Simulation summary

According to DFT-PBEsol, a (10-10)-oriented surface of ZnPbF6 (space group R-3, rhombohedral) (4.6 Å film) has a theoretical direct band gap of 0.407 eV.
At the hybrid DFT (HSE06) level, a (10-10) surface slab of Be3N2 (beryllium nitride) (about 7 Å thick, with Zn for the outermost Be) shows a theoretical direct band gap of 2.636 eV.
According to DFT-PBEsol, a (010)-oriented surface of BaCuSbSe3 (space group P21/m, monoclinic) (4.1 Å film) has a theoretical direct band gap of 1.554 eV.
According to hybrid DFT (HSE06), ordered Sc0.4In0.6N (space group R3m, rhombohedral) has a theoretical direct band gap of 1.781 eV.